DFT results

| Formula | Case | Method | Remark | D(0 K) [eV] |
|---|---|---|---|---|
| gas-phase dissociation WO2(OtBu)2⁻ → WO(OtBu)2 + O⁻ | - | ωB97M-V//ωB97X-D3(BJ) | not checked against measurements | 6.18 |
| gas-phase dissociation MoCl5(hmds)⁺ (rearranged) → MoCl5 + hmds⁺ (rearranged) | hmds: bis(trimethylsilyl)amido | ωB97M-V//ωB97X-D3(BJ) | not checked against measurements; the ion is at best metastable | -0.64 |
| gas-phase dissociation Pt(CO)3(PMe3)⁻ (in loosely held pieces) → Pt(CO)2(PMe3)⁻ + CO | - | ωB97M-V//ωB97X-D3(BJ) | not checked against measurements | 0.55 |
| gas-phase dissociation PtMe2(PMe3)⁻ → PtMe2⁻ + PMe3 | - | ωB97M-V//ωB97X-D3(BJ) | not checked against measurements | 1.16 |
| gas-phase dissociation Cu(nacnac)(NCMe)⁻ → Cu(NCMe) + nacnac⁻ | NCMe: acetonitrile, nacnac: N,N'-dimethyl-2,4-pentanediiminato | ωB97M-V//ωB97X-D3(BJ) | not checked against measurements; the ion may have a lower form; the ion is at best metastable; a dipole-bound anion wouldn't show in this basis | 2.10 |
| gas-phase dissociation ScCp2H⁻ → ScCpH⁻ + Cp | - | ωB97M-V//ωB97X-D3(BJ) | not checked against measurements; a ground state's spin is unsure; spin-contaminated | 4.41 |
| gas-phase dissociation VCpF⁻ → VF⁻ + Cp | - | ωB97M-V//ωB97X-D3(BJ) | not checked against measurements; a ground state's spin is unsure; the ion is at best metastable; a dipole-bound anion wouldn't show in this basis | 3.50 |
| gas-phase dissociation Zr(OMe)4(SMe2)⁺ → Zr(OMe)3(SMe2)⁺ + OCH3 | - | ωB97M-V//ωB97X-D3(BJ) | not checked against measurements | 1.28 |
| the gas-phase dissociation YCl3(thf)⁺ → YCl2(thf) + Cl⁺ | thf: tetrahydrofuran | ωB97M-V//ωB97X-D3(BJ) | not checked against measurements | 9.02 |
| the gas-phase dissociation ScCl3(py)⁻ → ScCl2(py)⁻ + Cl | py: pyridine | ωB97M-V//ωB97X-D3(BJ) | not checked against measurements; a ground state's spin is unsure | 5.43 |
| the gas-phase dissociation YH(NEtMe)2⁻ → YH(NEtMe)⁻ + NEtMe | - | ωB97M-V//ωB97X-D3(BJ) | not checked against measurements | 3.37 |
| gas-phase dissociation YCl2(NEt2)⁻ (rearranged) → YCl(NEt2) + Cl⁻ | - | ωB97M-V//ωB97X-D3(BJ) | not checked against measurements | 2.77 |
| gas-phase dissociation ScEt2(NH2)⁻ (rearranged) → ScEt2 + NH2⁻ | - | ωB97M-V//ωB97X-D3(BJ) | not checked against measurements | 3.98 |
| gas-phase dissociation InH2(SMe)⁺ → InH2 + SMe⁺ (rearranged) | - | ωB97M-V//ωB97X-D3(BJ) | not checked against measurements | 2.49 |
| gas-phase dissociation ScEt3⁺ → ScEt2 + C2H5⁺ | - | ωB97M-V//ωB97X-D3(BJ) | not checked against measurements | 3.75 |
| cation fragmentation AsCl2(NiPr2)⁺ → AsCl2 + rearranged NiPr2⁺ in vacuo | - | ωB97M-V//ωB97X-D3(BJ) | not checked against measurements; the ion is at best metastable | -0.87 |